{"compound": "Sr2ZrTiN4", "space_group": "P4mm", "system": "start: r²SCAN", "method": "G0W0@r2SCAN", "minimum direct G0W0 band gap (r2SCAN starting point) [eV]": 2.20, "r2SCAN-based G0W0 direct–fundamental gap difference [eV]": 0.02}
{"compound": "Li2CdAl4Te8", "space_group": "C2", "system": "start: r²SCAN", "method": "G0W0@r2SCAN", "minimum direct G0W0 band gap (r2SCAN starting point) [eV]": 2.91, "r2SCAN-based G0W0 direct–fundamental gap difference [eV]": 0.00}
{"compound": "hafnium silicate (HfSiO4)", "space_group": "I41/amd", "system": "start: r²SCAN", "method": "G0W0@r2SCAN", "minimum direct G0W0 band gap (r2SCAN starting point) [eV]": 8.60, "r2SCAN-based G0W0 direct–fundamental gap difference [eV]": 0.37}
{"compound": "Mg2Ga2Se3S2", "space_group": "P-3m1", "system": "start: r²SCAN", "method": "G0W0@r2SCAN", "minimum direct G0W0 band gap (r2SCAN starting point) [eV]": 2.40, "r2SCAN-based G0W0 direct–fundamental gap difference [eV]": 0.00}
{"compound": "LiMgBN2", "space_group": "I-4m2", "system": "start: r²SCAN", "method": "G0W0@r2SCAN", "minimum direct G0W0 band gap (r2SCAN starting point) [eV]": 5.82, "r2SCAN-based G0W0 direct–fundamental gap difference [eV]": 0.89}
{"compound": "TiGeO4", "space_group": "P2/c", "system": "start: r²SCAN", "method": "G0W0@r2SCAN", "minimum direct G0W0 band gap (r2SCAN starting point) [eV]": 4.46, "r2SCAN-based G0W0 direct–fundamental gap difference [eV]": 0.29}
{"compound": "RbSmS2", "space_group": "R-3m", "system": "start: r²SCAN", "method": "G0W0@r2SCAN", "remark": "4f levels left out", "minimum direct G0W0 band gap (r2SCAN starting point) [eV]": 4.55, "r2SCAN-based G0W0 direct–fundamental gap difference [eV]": 0.55}
{"compound": "K3GaV2O8", "space_group": "C2", "method": "G0W0@r2SCAN", "minimum direct G0W0 band gap (r2SCAN starting point) [eV]": 6.24, "r2SCAN-based G0W0 direct–fundamental gap difference [eV]": 0.00}